When the zinc–vacancy pair (Zn_Si–V_Si) in diamond cubic Si (Q = -1, S = 1/2, point group ~Cs) is calculated with HSE06, the integrated spin density summed over all Si sites is 1.00 electrons and the integrated spin density summed over all Zn sites is 0.00 electrons.